DFT results

| crystal | space group | method | remark | net spin moment [μB per atom] |
|---|---|---|---|---|
| monoclinic Re₂AlSi (rhenium aluminum silicide) | P2₁ | r²SCAN | - | 0.0 |
| rhombohedral AgZnAlO₃ (silver zinc aluminum oxide) | R3m | r²SCAN | - | 0.0 |
| cubic Ba₄Ag₃Si₂₀ (barium silver silicide) | Pm-3n | r²SCAN | - | 0.0 |
| CsBH4 | F-43m | r²SCAN | - | 0.0 |
| tetragonal intermetallic Ca₂AgAl₇ | P4mm | GGA-PBEsol | - | 0.0 |
| Ti2NH | P21/m | GGA-PBEsol | - | 0.0 |
| orthorhombic PbAl₂O₄ (lead aluminum oxide) | Ama2 | r²SCAN | - | 0.0 |
| orthorhombic KPdH₂ (potassium palladium hydride) | Cmcm | r2SCAN+rVV10 | - | 0.0 |
| NiGaGe | F-43m | GGA-PBEsol | - | 0.0 |
| rhombohedral Na₄Te₃ (sodium telluride) | R-3m | r2SCAN+rVV10 | - | 0.0 |
| K2NaInF6 | Fm-3m | HSE | - | 0.0 |
| orthorhombic AcTc₄Ge₂ (actinium technetium germanide) | Cmmm | r²SCAN | - | 0.0 |
| rhombohedral MgPoF₆ | R-3 | GGA-PBEsol | - | 0.0 |
| orthorhombic RbAuO₂ (rubidium gold oxide) | Cmcm | r²SCAN | - | 0.0 |
| trigonal CdIn₂Cl₆ (cadmium indium chloride) | P312 | r2SCAN+rVV10 | - | 0.0 |
| Ruddlesden-Popper Sr₂TiO₄ | - | r2SCAN+rVV10 | - | 0.0 |
| orthorhombic AsO₂ | Pnma | r²SCAN | - | 0.0 |
| TmMgZn2 | Fm-3m | r²SCAN | 4f moments left out | 0.0 |
| cubic Re₃As₇ (rhenium arsenide) | Im-3m | r²SCAN | - | 0.0 |
| trigonal NaEuSnF₆ (sodium europium tin fluoride) | P3 | r2SCAN+rVV10 | - | 0.7 |
| tetragonal Ca₂PdH₅ (calcium palladium hydride) | I4mm | r²SCAN | - | 0.0 |
| monoclinic Pb(HCO₂)₂ | P2₁/c | r²SCAN | - | 0.0 |
| orthorhombic Bi₂O₂(TeO₃) | Aem2 | r2SCAN+D4 | - | 0.0 |
| orthorhombic Li₂MgH₄ (lithium magnesium hydride) | Cmmm | r2SCAN+rVV10 | - | 0.0 |
| rhombohedral Na₂Sr₂U₃O₁₂ (sodium strontium uranium oxide) | R-3m | r²SCAN | - | 0.0 |
| antiperovskite Mn3CuN | Pm-3m | GGA-PBE | - | 0.0 |
| rhombohedral Ga₂GeSi₃P₂ | R3m | r²SCAN | - | 0.0 |
| orthorhombic LaIr₂Ge₇ (lanthanum iridium germanide) | Cmmm | r²SCAN | - | 0.0 |
| tetragonal RbEuS₄ (rubidium europium sulfide) | P4/nbm | r2SCAN+rVV10 | - | 0.0 |
| NaNbWB6 | R3m | r²SCAN | - | 0.0 |
| KYTe2 | R-3m | HSE | - | 0.0 |
| tetragonal Au₂XeSe | P4/nmm | r2SCAN+D4 | - | 0.0 |